Simulation summary

Within HISS, WMo2 (Cmmm, No. 65) is found to have a calculated electronic band gap of 0.00 eV.

TaZr2Ge6 (C222, No. 21) was studied in GGA-PBEsol, where its volume per atom equals 16.9 Å³/atom.

Na2Li2CaP2 (R-3m, No. 166) was studied in RS-DDH, where its calculated Eg^dir equals 2.207 eV.

Rb3SbTe3 (R3m, No. 160) was studied in GW (G0W0@r2SCAN), where its calculated Eg^dir equals 2.216 eV.

Within GGA-PBEsol, Cu2Al (P-3m1, No. 164) is found to have a lattice constant a of 4.108 Å, a c of 5.033 Å, a calculated density of 6.958 g/cm^3 and a mean nearest-neighbour distance of 2.483 Å.

Within HSE06, AlBN2 (R3m, No. 160) (+0.8% uniaxial deformation along [0001]) is found to have a calculated Eg^dir of 5.389 eV.

Within HSE06, Sc3CdGa2 (P4/mmm, No. 123) is found to have a density of states N(E) averaged over approximately EF ± 0.2 eV of 0.381 states/eV per atom, a G_VRH of 44.00 GPa, a modulus of elasticity (Hill average) of 111.3 GPa, a C11 of 109.1 GPa, a C12 of 58.95 GPa and a C13 of 68.41 GPa.

Au3PO4 (P-3m1, No. 164) was studied in HISS+SOC, where its calculated electronic band gap equals 0.00 eV.

W2Ni (I4/mcm, No. 140) was studied in MACE-MPA-0 (machine-learned potential), where its C44 equals 94.87 GPa, its Poisson's ratio (Voigt–Reuss–Hill average) equals 0.378, its longitudinal sound speed in the polycrystalline material equals 4.566 km/s, its aggregate shear-wave velocity VS equals 2.022 km/s and its Debye temperature derived from elastic moduli equals 281.4 K.

Zn4Cu (I4/mmm) was studied in GGA-PBEsol, where its volume per atom equals 13.3 Å³/atom.

InGa2AlSb4 (P3m1, No. 156) was studied in PBEsol+SOC (remark: doubtful: it includes the strain energy of another functional's geometry), where its E_form equals -0.08 eV atom⁻¹.

Within MACE-MPA-0 (machine-learned potential), Cu2HgSnS2Te2 (Fmm2, No. 42) is found to have an E_form of -0.21 eV atom⁻¹.